First-principles data

| Compound | Space group | System | Functional | Total magnetic moment per atom [μB/atom] |
|---|---|---|---|---|
| magnesium indium manganese sulfide Mg2In3MnS8 | R-3m, #166 | at 1.5 GPa | HLE17 | 0.3 |
| chromium germanide Cr3Ge | Fm-3m, #225 | - | TASK | 0.7 |